crystal; case; method; remark; in-plane surface stress τ in the direction of the 5.01 Å cell vector (positive in tension) [N/m]; surface stress ⊥ 5.01 Å cell edge (+ tensile, − compressive) [N/m]; magnitude of the surface shear stress along the 5.01 Å cell edge [N/m]
a free-standing (001) film of 3 cation layers cut from polar orthorhombic (Pca21) HfO2; polar axis c, 1×2 cell, with 1 × (O²⁻ added on the positive face and O²⁻ taken off on the negative face) per 52 Å² cell; r2SCAN+rVV10; "not checked against measurements; it may have no barrier to the lower form; only metastable"; -0.44; 0.87; 0.51